First-principles data

clean Si(001)-2×1, reaction GeH4(g) → GeH3* + H* (dissociative adsorption; GeH3 goes to the Ge atom and H to the Si atom) at neighbouring atoms of two dimers in one row (bare Si and bare Ge), 2.36 nm² cell | transition-state theory on rev-vdW-DF2//r2SCAN+rVV10 (remark: r2SCAN+rVV10 missed its lab check on barriers; a state with two lone dangling bonds may have a lower, spin-polarized form) | base-10 logarithm of the per-site rate (s⁻¹, per free site) of barrier crossing from the gas at 1 Torr and 400 °C: 1.8 | base-10 logarithm of the per-site rate (s⁻¹, per free site) of barrier crossing from the gas at 1 Torr and 600 °C: 2.1 | base-10 logarithm of the per-site rate (s⁻¹, per free site) of barrier crossing from the gas at 1 Torr and 800 °C: 2.3 | base-10 logarithm of the per-site rate (s⁻¹, per free site) of barrier crossing from the gas at 1 Torr and 1000 °C: 2.5 | log10(k/s⁻¹) from the adsorbed state at 400 °C: 8.9 | log10(k/s⁻¹) from the adsorbed state at 600 °C: 9.7
clean Si(111)-2×2 with adatoms, reaction SnH4(g) → SnH3* + H* (dissociative adsorption; SnH3 goes to the Si adatom and H to the Si rest atom) at an adatom and the nearest rest atom (bare Si and bare Si), 1.54 nm² cell | transition-state theory on rev-vdW-DF2//r2SCAN+rVV10 (remark: r2SCAN+rVV10 missed its lab check on barriers; a barrierless path may exist; a lower path may exist) | base-10 logarithm of the per-site rate (s⁻¹, per free site) of barrier crossing from the gas at 1 Torr and 400 °C: 3.2 | base-10 logarithm of the per-site rate (s⁻¹, per free site) of barrier crossing from the gas at 1 Torr and 600 °C: 3.0 | base-10 logarithm of the per-site rate (s⁻¹, per free site) of barrier crossing from the gas at 1 Torr and 800 °C: 3.0 | base-10 logarithm of the per-site rate (s⁻¹, per free site) of barrier crossing from the gas at 1 Torr and 1000 °C: 3.0 | log10(k/s⁻¹) from the adsorbed state at 400 °C: 10.6 | log10(k/s⁻¹) from the adsorbed state at 600 °C: 10.7
H-covered 4H-SiC(000-1) with bilayer steps, reaction CH4(g) + H* → CH3* + H2(g) (exchange with a surface group; the two bonds swap partners) at a surface Si atom at a step's edge, 2.62 nm² cell | transition-state theory on RPBE//r2SCAN+rVV10 (remark: not checked against measurements) | base-10 logarithm of the per-site rate (s⁻¹, per free site) of barrier crossing from the gas at 1 Torr and 1100 °C: -9.9 | base-10 logarithm of the per-site rate (s⁻¹, per free site) of barrier crossing from the gas at 1 Torr and 1350 °C: -7.7 | base-10 logarithm of the per-site rate (s⁻¹, per free site) of barrier crossing from the gas at 1 Torr and 1600 °C: -6.1
H-covered Ge(001)-2×1, reaction SiH2Cl2(g) + H* → SiHCl2* + H2(g) (exchange with a surface group; the two bonds swap partners) at a surface Ge atom, 2.56 nm² cell | transition-state theory on HSE06-D3(BJ)//r2SCAN+rVV10 (remark: not checked against measurements; a lower path may exist) | base-10 logarithm of the per-site rate (s⁻¹, per free site) of barrier crossing from the gas at 1 Torr and 300 °C: -13.7 | base-10 logarithm of the per-site rate (s⁻¹, per free site) of barrier crossing from the gas at 1 Torr and 400 °C: -11.3 | base-10 logarithm of the per-site rate (s⁻¹, per free site) of barrier crossing from the gas at 1 Torr and 500 °C: -9.6 | log10(k/s⁻¹) from the adsorbed state at 300 °C: -6.0 | log10(k/s⁻¹) from the adsorbed state at 400 °C: -3.2 | log10(k/s⁻¹) from the adsorbed state at 500 °C: -1.2